We ran DFT-PBEsol on a neutral interstitial O atom (Oᵢ) in elemental sulfur (P3₁21) (24-atom supercell, referenced to the pure elements) and found that its formation energy is -1.1 eV.